First-principles data

## FePtPdCu (I-4m2), Ni substituting for Pt, 1 in 8
vdW-DF2 results
D(E) averaged from about 0.4 eV below to about 0.4 eV above EF: 0.639 states/eV per atom
near-EF spin polarization: -50.94 %
net spin magnetic moment per cell: 29.92 Bohr magnetons
max. atomic spin moment ms: 3.016 Bohr magnetons

## ZrNi5Si (P4/mmm)
hybrid DFT (HSE06) results
D(E) averaged from about 0.4 eV below to about 0.4 eV above EF: 0.241 states/eV per atom

## Nb3Au (P4/mmm), substitutional cadmium on the gold site, 1 in 8
DFT (r2SCAN) results
D(E) averaged from about 0.4 eV below to about 0.4 eV above EF: 0.855 states/eV per atom

## TaTi5O12 (C2/m)
hybrid DFT (HSE06) results
remark: doubtful: the average over energy may be far from the value at the Fermi level itself, and can even change the other way
D(E) averaged from about 0.4 eV below to about 0.4 eV above EF: 0.372 states/eV per atom